Calculated properties

cubic F6HgRb2 (space group Fm-3m) / vdW-DF-cx / E_form: -1.97 eV per atom
trigonal Mg5O6Zn (space group P31m) / r2SCAN / E_form: -2.72 eV per atom
orthorhombic AgC4N4Pd (space group Cmcm) / PBEsol (remark: doubtful: it includes the strain energy of another functional's geometry) / E_form: 0.62 eV per atom
Ba2LaNbO6 (space group R-3) / WC / E_form: -3.22 eV per atom